At the PET-OMat-S (machine-learned potential) level, a substitutional Pt impurity at the Ge site (site 2 of 2) in germanium disulfide (GeS2) [Fdd2] (substituted fraction x = 1/12) shows a substitutional energy of 1.97 eV.
According to r²SCAN+rVV10, the (100) surface plane of Nb2Co2In [P4/mbm] (slab thickness = 7.0 Å) has a density of states within about 0.2 eV of the Fermi energy of 0.875 states/eV per atom.
At the HSE level, a slab cut parallel to the (110) plane of Y3ScIn4 (~10 Å thick) shows a density of states within about 0.2 eV of the Fermi energy of 0.560 states/eV per atom.
According to MACE-MPA-0 (machine-learned potential), a neutral As vacancy (site 4 of 4) in In3Al3As4Sb2 [Cm] (36-atom cell, from the pure elements) has a defect formation energy of 2.12 eV.
According to r²SCAN+SOC, the (101) surface plane of RuAl8 [I4/mmm] (slab thickness = 14.2 Å) has a surface energy σ of 1.19 J/m^2.
According to HISS, the (110) surface plane of Ag2SnTiS4 [Pmn21] (slab thickness = 10.5 Å) has a theoretical energy band gap of 2.51 eV.
According to r²SCAN+rVV10, a neutral Ga-site vacancy (3-fold site) in Sr5Ga9 [C2/m] (calculated in a cell of 42 atoms) has a density of states within about 0.4 eV of the Fermi energy of 0.392 states/eV per atom.
At the r²SCAN level, Ag3Br2Cl2 [P-1] shows a lattice parameter a of 4.039 Å, a b of 6.564 Å and a unit-cell parameter c of 6.732 Å.
According to HSE, the (100) surface plane of HfPd5Cu2 [I4/mmm] (slab thickness = 4.0 Å) has a theoretical energy band gap of 0.00 eV.
At the HSE level, the (001) surface plane of TbAgTe2 [P-421m] (slab thickness = 9.4 Å) (remark: not the ground state) shows a highest spin moment of any atom of 5.933 Bohr magnetons.
At the HSE level, a neutral Zn-site vacancy (site 1 of 3) in Cd3Zn3S4Te2 [Cm] (calculated in a cell of 36 atoms) (remark: doubtful) shows a theoretical largest spacing between adjacent energy levels near the Fermi level of 0.968 eV and a theoretical energy of the lowest unoccupied state relative to the highest occupied state of 0.968 eV.
According to GGA-PBEsol, a neutral Br vacancy (next to 8 Br, 2 La, 1 Na and 1 Sr) in NaSrLaBr6 [P3] (27-atom cell) has a net spin magnetization integrated over the cell of 1 Bohr magnetons and a highest spin moment of any atom of 0.213 Bohr magnetons.
According to r²SCAN, the (001) surface of Sc3Au2Ga4 [C2/m] (7.3 Å film) has a density of states within about 0.2 eV of the Fermi energy of 0.499 states/eV per atom.
According to HSE, the (010) surface plane of FeAuSb4 [P21/c] (slab thickness = 9.6 Å) has a theoretical energy band gap of 0.00 eV.
At the r²SCAN level, the (10-10) surface plane of Sc3Ru2PdIn3 [P-62m] (slab thickness = 13.2 Å) shows a work function Φ of 3.81 eV.
At the MACE-MPA-0 (machine-learned potential) level, La8As5P [I-4] shows a bulk modulus B0 of 55 GPa.
At the r²SCAN level, a neutral Au antisite on the Mg site in Ca3Mg2Au3 [P63/mcm] (calculated in a cell of 32 atoms) shows a density of states within about 0.4 eV of the Fermi energy of 0.500 states/eV per atom.
According to GGA-PBEsol, a substitutional Ge impurity at the Si site in Nb4SiC2P [P-6m2] (substituted fraction x = 1/4) has a density of states within about 0.4 eV of the Fermi energy of 0.366 states/eV per atom.
At the LDA level, La2GeBr2 [P-3m1] shows a theoretical largest spacing between adjacent energy levels near the Fermi level of 0.299 eV and a theoretical energy of the lowest unoccupied state relative to the highest occupied state of 0.299 eV.
According to rSCAN, Ta3C2N [Ama2] (remark: doubtful: it includes the strain energy of another functional's geometry) has an E_form of -0.66 eV per atom.
According to GGA-PBEsol, the (10-11) surface plane of CoPt4 [R-3m] (slab thickness = 9.4 Å) has a mean nearest-neighbour (NN) spacing of 2.590 Å, a film thickness (nucleus to nucleus) of 8.626 Å and a shortest interatomic distance of 2.504 Å.
At the B3LYP level, a substitutional Ga impurity at the Ge site in hafnium germanate (HfGeO4) [I41/amd] (substituted fraction x = 1/8) shows a theoretical largest spacing between adjacent energy levels near the Fermi level of 5.272 eV, a theoretical energy of the lowest unoccupied state relative to the highest occupied state of 0.732 eV, a net spin magnetization integrated over the cell of 1 Bohr magnetons and a highest spin moment of any atom of 0.199 Bohr magnetons.
According to HSE, a neutral Au-site vacancy (next to 3 Au, 3 Ga, 3 In and 1 Sn) in Au3InGaSn [P21/m] (calculated in a cell of 24 atoms) has a density of states within about 0.4 eV of the Fermi energy of 0.307 states/eV per atom.
According to GGA-PBEsol, a neutral Zn-site vacancy in Ba4Au3Zn [Pmm2] (32-atom cell, chemical potentials of the pure elements) has a defect formation energy of 0.39 eV.